Computed values

## KPbB₅O₉ [#14]
r2SCAN results
bulk modulus: 30 GPa

## ThCoSi₃ [#107]
r2SCAN results
states at Fermi level with spin-orbit coupling: 0.30 per eV per atom

## HgV₄O₁₀ [#12]
r²SCAN+U results
net magnetic moment: 0.07 μB/atom

## Ba₄AmO₅ [#79]
r2SCAN results
nearest neighbours (Am–O): 2.25 Å
nearest neighbours (Ba–O): 2.70 Å

## InSb₃Se₆ [#11]
HSE06 results
calculated least direct gap: 0.64 eV
calculated band gap with spin-orbit coupling: 0.60 eV
calculated least direct gap with spin-orbit coupling: 0.60 eV

## Ta₂FePt₉ [#123]
r2SCAN results
mean Bader basin volume (Ta): 11.6 Å³
mean Bader basin volume (Fe): 10.3 Å³
mean Bader basin volume (Pt): 16.8 Å³

## TlYTe₂O₈ [#15]
r2SCAN results
energy above hull: 3 meV/atom
cohesive energy: 4.46 eV/atom
density: 7.02 g/cm³
formation energy with spin-orbit coupling: -1.644 eV/atom

## YAuOTe [P4/nmm]
r2SCAN results
energy above hull: 137 meV/atom
cohesive energy: 5.09 eV/atom
density: 8.77 g/cm³
formation energy with spin-orbit coupling: -1.916 eV/atom

## La₂MnRh₃Ge₄ [#115]
r2SCAN results
log moment slope with log volume: 0.56
hydrostatic bulk modulus: 115 GPa

## BaLaF₅ [#123]
r²SCAN shifted to the HSE06 gap results
refractive index at long wavelengths: 1.57
electronic permittivity: 2.48
refractive index at 589 nm: 1.58
birefringence at long wavelengths: 0.013
birefringence at 589 nm: 0.013
Abbe number: 93

## MnFeNi₁₄ [#123]
r2SCAN results
states at the Fermi level: 1.05 per eV per atom

## Mn(NH3)2Br2 [C2/m]
r²SCAN+U+rVV10 results
electrons per atom (filled shells, Mn 3d): 5.2
band centre from the valence band top (filled shells, Mn 3d): -3.04 eV
electrons per atom (filled shells, N 2p): 4.4
band centre from the valence band top (filled shells, N 2p): -6.04 eV
electrons per atom (filled shells, H 1s): 0.5
band centre from the valence band top (filled shells, H 1s): -7.29 eV

## CaMn₂PuO₆ [#146]
HSE06 results
sizes of the largest moments within atomic spheres (Pu): 4.05 μB
sizes of the largest moments within atomic spheres (Mn): 3.33 μB

## MnZr₄S₈ [#166]
r2SCAN results
field gradient Vzz (Mn): 0.46 ×10²¹ V/m²
field gradient's asymmetry (Mn): 0.32
quadrupole coupling size (Mn): 3.71 MHz
highest NQR line (Mn): 1.09 MHz

## BaAgSn₂S₆ [#15]
r²SCAN+rVV10 results
mean Bader charge (Ag): 0.56 e
mean Bader charge (Ba): 1.56 e
mean Bader charge (Sn): 1.63 e
mean Bader charge (S): -0.90 e

## MgTi₂Pt₃ [#123]
r2SCAN results
mean Bader basin volume (Mg): 5.2 Å³
mean Bader basin volume (Ti): 9.7 Å³
mean Bader basin volume (Pt): 22.7 Å³

## Y₃PdPt₂Sn₃ [#189]
r2SCAN results
shear modulus: 55.4 GPa
Young's modulus: 143 GPa
Poisson ratio: 0.29
density: 9.54 g/cm³
hydrostatic bulk modulus: 112 GPa
universal anisotropy index: 0.21

## Ba₂Au₄InBi₃ [#115]
r²SCAN+rVV10 results
interband ε2 (0.5 eV): 50
interband ε2 (0.75 eV): 37
interband ε2 (1 eV): 27
interband ε2 (1.25 eV): 18
interband ε2 (1.5 eV): 19
interband ε2 (2 eV): 19

## BaAuSb [P-6m2]
r²SCAN+rVV10 results
quadrupole coupling size (Sb): 326 MHz
highest NQR line (Sb): 97.8 MHz

## Cs₂HgH₂Br₆ [#12]
r²SCAN+rVV10 results
distance to the next valence band: 0.58 eV

## CaTi₂S₄ [#2]
r2SCAN results
largest spin moment within a sphere: 0.70 μB

## RbPCl4 [C2/m]
r²SCAN+rVV10 results
mean electron effective mass: 1.80 m_e

## Ba2SrAu6 [P6/mmm]
r2SCAN results
reflectance (450 nm): 36 %
reflectance (550 nm): 47 %
reflectance (633 nm): 45 %
reflectance (650 nm): 44 %

## LuPd₂Si [#62]
r2SCAN results
quadrupole coupling size (Pd): 87.8 MHz
highest NQR line (Pd): 24.6 MHz
field gradient Vzz (Si): 1.80 ×10²¹ V/m²
field gradient's asymmetry (Si): 0.55